Computed values

crystal; symmetry; method; remark; result
Y13Rh4Bi9Te4; R3; r2SCAN meta-GGA; -; "density 7.58 g/cm³; energy above competing phases 28 meV/atom; cohesive energy 4.65 eV/atom; states at Fermi level 0.13 per eV per atom"
Ca2Mo3O8; P63mc; r2SCAN meta-GGA; -; calculated band gap 1.76 eV
Mg4Ni2SiO8; I4/mmm; a study of an altermagnet's splitting in HSE06 (with r2SCAN+U's k-mesh correction); from a coarse k-mesh; mean altermagnetic splitting in HSE06 0.068 eV
HfMn6Sn5Sb; P-6m2; r2SCAN meta-GGA; -; calculated band gap 0.00 eV
Tl4TbTe5; R-3m; r2SCAN+rVV10; -; volume 33.5 Å³ per atom
MnCo2Pt2; C2/m; r2SCAN meta-GGA; -; net magnetic moment 1.69 μB per atom
CrOF; Pmn21; r2SCAN+rVV10; -; volume 10.4 Å³ per atom
LiZnAlF6; P-31c; r2SCAN meta-GGA; -; net magnetic moment 0.00 μB per atom
Sc9Pt4Ge; P63/mmc; r2SCAN meta-GGA; -; net magnetic moment 0.00 μB per atom
sodium hexafluorobismuthate; R-3; r2SCAN+rVV10; -; "shear modulus 11 GPa; Young's modulus 28 GPa"
Sc2NiGa3; P63/mmc; r2SCAN meta-GGA; -; "density 6.17 g/cm³; energy above competing phases 80 meV/atom; cohesive energy 4.17 eV/atom; states at Fermi level 0.63 per eV per atom"
Mn2GeRuO6; R-3; r2SCAN+U; the magnetic order is undecided; "largest atomic moment 4.16 μB; magnetisation 0.00 T; size of the spin polarisation at Fermi level 0.0 %; lead of parallel spins over the best other order -1 meV per magnetic atom"